Computed values

- WSSe in #164, freestanding sheet, 1L: PBE+D3(BJ) mean nearest-neighbor separation 2.455 Å, out-of-plane distance between the outermost atoms 3.264 Å, lattice parameter a 3.220 Å